First-principles data

When RhPt3Zn4 (P4/mmm) is calculated with DFT (PBEsol), the density of states within about 0.2 eV of the Fermi level is 0.214 states/eV per atom, the shear modulus (Hill average) is 57.72 GPa, the Young's modulus (Hill average) is 158.3 GPa, the elastic constant C11 is 321.3 GPa, the elastic constant C12 is 107.8 GPa and the elastic constant C13 is 186.2 GPa. When Sc₄GeSe₂S (P2/m, monoclinic) is calculated with DFT (r2SCAN) (remark: without LO-TO splitting), the highest zone-center phonon frequency is 293 cm-1. When Zn₅Ca₃S₅Se₃ (P3m1, trigonal) is calculated with DFT (r2SCAN), the formation energy is -1.30 eV/atom. We ran r2SCAN+D3(BJ) on InCu₂AgS₄ (I-42m, tetragonal) and found that its density of states within about 0.2 eV of the Fermi level is 0.689 states/eV per atom. We ran rSCAN on La₄SiSeS₂ (P2/m, monoclinic) (constrained to the Y₄SiSeS₂ lattice) and found that its density of states within about 0.2 eV of the Fermi level is 0.349 states/eV per atom. When trichromium silicide (Fm-3m, cubic) (under uniaxial strain of +1.6% in the [001] direction) is calculated with DFT (r2SCAN) (remark: doubtful), the density is 6.291 g/cm³, the mean distance to the nearest neighbour is 2.508 Å, the shortest distance from Si to its first shell of neighbours is 2.508 Å, the longest distance from Si to its first shell of neighbours is 2.508 Å and the mean transverse strain is -0.405 %. Experimentally, unstrained Cr3Si (A15, Pm-3n) has a density of 6.52 g/cm³ (pycnometric). When BiSc₂KO₆ (R3, rhombohedral) (at a pressure of 8 GPa) is calculated with DFT (r2SCAN), the lattice constant a is 5.511 Å, the lattice constant c is 14.54 Å, the density is 5.652 g/cm³ and the mean distance to the nearest neighbour is 2.088 Å. We ran WC on Cd₂BeS₃ (Cmc2₁, orthorhombic) (remark: doubtful: it includes the strain energy of another functional's geometry) and found that its formation energy is -0.77 eV/atom.